Computed values

formula, symmetry, case, theory, bulk modulus B [GPa]
Pt2GeSi, Pmc21, -, MACE-MPA-0 (machine-learned potential), 166
CoPdGe2, P21, -, SevenNet-l3i5 (machine-learned potential), 112
Ga3As2P, P3m1, lattice fixed to that of In3As2P, GFN1-xTB (tight binding), 27
TaCrAlC, P63mc, -, PET-OMat-S (machine-learned potential), 159